Simulation summary

DD-RSH-CAM gives Mo on the Pb site in rhombohedral Pb2ZrTiO6 (lead zirconate titanate 50/50) in No. 160 (lattice site of multiplicity 3 and Wyckoff letter a, bonded to 9 O, bond lengths averaging 2.77 Å) (remark: this charge state isn't settled) a displacement of the Mo atom from the lattice site (charge +1) of 0.99 Å.